Calculated properties

a TiO2/GeO2 superlattice (anatase structure, (001) orientation) (repeating sequence of 1 then 1 cation planes, unstressed cell) was studied in r2SCAN+rVV10 (remark: not checked against measurements), where its energy relative to 0.5 anatase TiO2 + 0.5 rutile GeO2 equals 195.5 meV per formula unit.